First-principles data

With HSEsol, we obtain for In_Ag in CaPt₄Ag (#216) (on 1 of 8 sublattice sites) (remark: doubtful) a density of electronic states g(E) within roughly 0.4 eV on either side of the Fermi level of 0.344 states/eV per atom.
With GGA-PBEsol, we obtain for BaMgPt2Ga2 (C2/m) a density of electronic states g(E) within roughly 0.4 eV on either side of the Fermi level of 0.452 states/eV per atom.
Calculations on In_Ge in HfPdGe (#186) (on 1 of 12 sublattice sites) with GGA-PBEsol yield a density of electronic states g(E) within roughly 0.4 eV on either side of the Fermi level of 0.250 states/eV per atom.
With BEEF-vdW, we obtain for neutral Si_Sn (next to 3 Ge and 1 Si) in SnGeSi₄ (#156) (36-atom simulation cell) a density of electronic states g(E) within roughly 0.4 eV on either side of the Fermi level of 0.048 states/eV per atom.